Task: estimate the r2SCAN result for Rb2VCS (P-6m2) (remark: doubtful: it includes the strain energy of another functional's geometry).
Answer: energy of formation 0.10 eV per atom

Q: What does LDA give for InGaAlP3 (C2221) (remark: doubtful: it includes the strain energy of another functional's geometry)?
A: The energy of formation is -0.39 eV per atom.

Task: estimate the WC result for PtNi2RuAl2 (P4mm) (remark: doubtful: it includes the strain energy of another functional's geometry).
Answer: energy of formation -0.41 eV per atom

Q: What does PBE give for ordered Zr0.5Ti0.5Si (Pmc21)?
A: The energy of formation is -0.82 eV per atom.